Simulation summary

SevenNet-l3i5+D3(BJ) (machine-learned potential) predicts that a two-dimensional (2D) nanosheet of MoSSe in P6₃mc (2 layers thick) has a cleavage energy of 0.54 J/m².